First-principles data

* amorphous InGaZnO4, O atom (neighbours Zn at 2.09 Å (which has 3 O), In at 2.10 Å (6 O), In at 2.25 Å (5 O), In at 2.33 Å (6 O); 2.57 Å from the defect) at an O vacancy (charge 0; the missing O was bonded to 1 In, 1 Ga and 2 Zn; nearest metals Zn at 1.5 Å, Ga at 2.0 Å, Zn at 2.3 Å, In at 2.9 Å and Ga at 3.3 Å): r2SCAN with half a core hole (remark: such values missed their lab check; a learned potential made the glass) shift of the onset of the O K-edge absorption (relative to the same atom without the defect) 0.02 eV, shift of the centroid of the O K-edge absorption (relative to the same atom without the defect) -0.31 eV
* zinc blende AlN with Mg on 16.7% of the cation sites and Zr on 16.7% of the cation sites, stress-free, one quasi-random Al32Mg8Zr8N48 cell: HSE06 on r2SCAN+rVV10 geometries (remark: not checked against measurements) highest filled level relative to the wurtzite phase's (aligned at the anions) -0.36 eV, lowest empty level relative to the wurtzite phase's (aligned at the anions) -0.35 eV
* Hf(MeCp)2Me(OMe) adsorbed on W(110), with half a layer of O in threefold hollows (2×1), coverage 0.59 per nm², reacted: split into HfC13H17O (on O) and CH3 (on W), 1 Hf-C bond opened: rev-vdW-DF2 (remark: not checked against measurements; other products may be lower) reactive adsorption energy from the gas (negative if exothermic) -1.91 eV
* AlPdCa (space group Pbcm, #57), r2SCAN-relaxed structure, c < a < b: r2SCAN + Boltzmann transport with a constant mean free path (remark: this method missed its lab check; so anisotropic that a polycrystal's value can lie far from the mean) ordinary weak-field Hall coefficient at 295 K (negative if electron-like) (field along a) 0.435 ×10⁻¹⁰ m³/C, ordinary weak-field Hall coefficient at 295 K (negative if electron-like) (field along b) -7.92 ×10⁻¹⁰ m³/C, ordinary weak-field Hall coefficient at 295 K (negative if electron-like) (field along c) -8.61 ×10⁻¹⁰ m³/C, ordinary weak-field Hall coefficient at 295 K (negative if electron-like) (averaged over directions) -5.36 ×10⁻¹⁰ m³/C
* amorphous SiO2 with a surface OH density of 4.1 nm⁻², etch step (*O)3Si(OH) + HCOOH(g) → (*O)2Si(OCHO)(OH) + *OH (HCOOH breaking the Si-O back bond), scission of the 1.62 Å bond at the Si with starting Si-O bonds of 1.59, 1.62, 1.64 and 1.65 Å, in-plane cell area 1.45 nm²: transition-state theory on HSE06-D3(BJ)//r2SCAN+rVV10 (remark: r2SCAN+rVV10 missed its lab check on barriers; one patch of a glass that a learned potential made; one site of one small amorphous model; the saddle may be that of another motion; the surface is metastable, as it has a lower form) log10 of the rate of crossing the barrier in s⁻¹ (from the gas at 1 Torr, per free site, 250 °C) -5.2, log10 of the rate of crossing the barrier in s⁻¹ (from the gas at 1 Torr, per free site, 600 °C) -2.5, log10 of the rate constant of crossing the barrier in s⁻¹ (from the adsorbed state, 25 °C) -12.6, log10 of the rate constant of crossing the barrier in s⁻¹ (from the adsorbed state, 250 °C) -1.9, log10 of the rate constant of crossing the barrier in s⁻¹ (from the adsorbed state, 600 °C) 3.8
* layered hexagonal GaN alloyed with Y (16.7% of the cation sublattice), flat layers imposed, lattice-matched in plane to wurtzite (0001), biaxially strained by +1%, one SQS supercell (Ga40Y8N48): r2SCAN+rVV10 effective coordination number of Ga 3.2, mean bond length of Ga 1.886 Å, effective coordination number of Y 4.3, mean bond length of Y 2.202 Å, effective coordination number of N 2.9, mean bond length of N 1.903 Å
* initially bare wurtzite ZnO(10-10), after adsorbing 8.9 H per nm², 1.34 nm² cell: r2SCAN+rVV10 number of broken back bonds in the cell 0.0
* the reaction MoCp(CO)2(NO)* → MoCp(CO)(NO)* + CO* on Mo(110) precovered with 4.6 H per nm², 1.75 nm² cell: optB88-vdW//rev-vdW-DF2 (remark: the same calculation in rev-vdW-DF2 missed its lab check on clean surfaces' barriers) activation barrier from the adsorbed reactant 0.53 eV, energy of the transition state relative to the gas-phase reactant -5.36 eV, energy of the transition state less that on the clean surface, both relative to the gas 0.06 eV